Al3Zr12Hf (P4/mmm, #123), neutral vacant Al site (site 2 of 2), 32 atoms per supercell by HSE06 hybrid DFT → N(E) within ~0.4 eV of E_F 0.836 states/eV per atom
Sn3AuSb2 (I4/mmm, #139) by HSE06 hybrid DFT → N(E) within ~0.4 eV of E_F 0.393 states/eV per atom
Ti2ScSr3O9 (P-3m1, #164) by HSE06 hybrid DFT → N(E) within ~0.4 eV of E_F 0.336 states/eV per atom
Pd6HfSc (P4/mmm, #123), substitutional Ni impurity at the Pd site (next to 4 Hf and 8 Pd), 1-in-24 replacement by DFT (PBEsol) (remark: doubtful: the average over energy may be far from the value at the Fermi level itself, and can even change the other way) → N(E) within ~0.4 eV of E_F 0.419 states/eV per atom
CuSrSi3 (I4mm, #107), substitutional In impurity at the Si site (5-fold site), 1-in-27 replacement by r2SCAN meta-GGA → N(E) within ~0.4 eV of E_F 0.208 states/eV per atom
ReYbBa2O6 (Fm-3m, #225), substitutional N impurity at the O site, 1-in-24 replacement by v2-sregTM → N(E) within ~0.4 eV of E_F 0.471 states/eV per atom
Y5Si3 (I4/mcm) by vdW-DF-C09 → N(E) within ~0.4 eV of E_F 1.103 states/eV per atom
copper germanium selenide (Cm, #8), substitutional Mn impurity at the Ge site, 1-in-5 replacement by DFT (PBEsol) → N(E) within ~0.4 eV of E_F 0.283 states/eV per atom, spin polarization near the Fermi level 20.49 %, net spin magnetisation per cell 3.576 μB, highest spin moment of any atom 3.627 μB
WTaS4 (Pmmn, #59), substitutional vanadium impurity at the Ta site, 1-in-4 replacement by r2SCAN+D3(BJ)-ATM → N(E) within ~0.4 eV of E_F 0.410 states/eV per atom
Pd4SrSi2 (P42/mnm, #136) by rMGGAC → N(E) within ~0.4 eV of E_F 0.452 states/eV per atom
In6Pt4Ba (P-6m2, #187), substitutional Pb impurity at the In site (12-fold site), 1-in-18 replacement by r2SCAN+SOC → N(E) within ~0.4 eV of E_F 0.353 states/eV per atom
Zn2Ni6C (P4/mmm, #123) by HSE06 hybrid DFT (remark: doubtful: the average over energy may be far from the value at the Fermi level itself, and can even change the other way) → N(E) within ~0.4 eV of E_F 0.257 states/eV per atom
SrCa2Zn2Ga2 (R-3m) by DFT (PBEsol) (remark: doubtful) → N(E) within ~0.4 eV of E_F 0.442 states/eV per atom
L12 CrPt3 (Pm-3m), Ag substituting for Pt, 1 in 24 by r2SCAN meta-GGA → N(E) within ~0.4 eV of E_F 1.076 states/eV per atom, spin polarization near the Fermi level 49.80 %, net spin magnetisation per cell 23.46 μB, highest spin moment of any atom 3.194 μB
Ag2Pd7Ca3 (C2/m, #12) by rev-vdW-DF2 → N(E) within ~0.4 eV of E_F 0.477 states/eV per atom
GaRh2Hf (P4/mmm, #123), substitutional Au impurity at the Rh site, 1-in-16 replacement by DFT (PBEsol) → N(E) within ~0.4 eV of E_F 0.535 states/eV per atom
ReW3S2Se6 (Pm, #6), substitutional Ta impurity at the W site (site 2 of 3), 1-in-6 replacement by EV93 → N(E) within ~0.4 eV of E_F 0.287 states/eV per atom
AlIn3AsSb3 (P3m1, #156), substitutional Zn impurity at the Al site, 1-in-4 replacement by r2SCAN meta-GGA → N(E) within ~0.4 eV of E_F 0.153 states/eV per atom
AuZr2Ge2 (P4/mbm, #127), substitutional Hf impurity at the Zr site, 1-in-12 replacement by DFT (PBEsol) → N(E) within ~0.4 eV of E_F 0.411 states/eV per atom
AlInZr6 (Pm-3, #200), substitutional Ge impurity at the Al site, 1-in-4 replacement by DFT-LDA → N(E) within ~0.4 eV of E_F 1.150 states/eV per atom
BiSc6O12 (R-3, #148), neutral Bi self-interstitial, 38 atoms per supercell by r2SCAN meta-GGA (remark: doubtful: the average over energy may be far from the value at the Fermi level itself, and can even change the other way) → N(E) within ~0.4 eV of E_F 0.070 states/eV per atom
lanthanum titanium trioxide (R-3c, #167), neutral vacant O site, 30 atoms per supercell by DFT (PBEsol) → N(E) within ~0.4 eV of E_F 0.474 states/eV per atom
Sn6AuPd8 (R-3, #148), substitutional Zn impurity at the Pd site (12-fold site), 1-in-16 replacement by MS1 → N(E) within ~0.4 eV of E_F 0.339 states/eV per atom
Sr4PSe2 (Cmcm, #63), substitutional As impurity at the P site, 1-in-6 replacement by r2SCAN meta-GGA → N(E) within ~0.4 eV of E_F 0.414 states/eV per atom
Mg3Y3IrPt2 (P31m), neutral Pt vacancy, 27-atom cell by HSE06 hybrid DFT → N(E) within ~0.4 eV of E_F 0.575 states/eV per atom
BaFe2C2 (I4/mmm), neutral Fe interstitial, 25-atom cell by DFT (PBEsol) → N(E) within ~0.4 eV of E_F 0.762 states/eV per atom, spin polarization near the Fermi level -5.20 %, net spin magnetisation per cell 0.692 μB, highest spin moment of any atom 0.541 μB
lautite (CuAsS) by HSE12s → N(E) within ~0.4 eV of E_F 0.012 states/eV per atom
W2AgCuAl8 (P312), neutral W vacancy (next to 9 Al and 3 Cu), 36-atom cell by HSE06 hybrid DFT → N(E) within ~0.4 eV of E_F 0.366 states/eV per atom
Co2Pd (P-62m), neutral Co-on-Pd antisite, 36-atom cell by r2SCAN meta-GGA → N(E) within ~0.4 eV of E_F 0.792 states/eV per atom, spin polarization near the Fermi level -65.51 %, net spin magnetisation per cell 50.21 μB, highest spin moment of any atom 2.035 μB
PdRuP (F-43m, #216), substitutional Pt impurity at the Pd site, 1-in-8 replacement by DFT (PBEsol) → N(E) within ~0.4 eV of E_F 0.432 states/eV per atom
Al3NiRh2Zr2Hf (Cm, #8), neutral antisite Hf on the Rh sublattice, 27 atoms per supercell by r2SCAN meta-GGA → N(E) within ~0.4 eV of E_F 0.520 states/eV per atom
CuCo3LaC (P6/mmm, #191), substitutional Ge impurity at the C site, 1-in-6 replacement by r2SCAN meta-GGA → N(E) within ~0.4 eV of E_F 0.784 states/eV per atom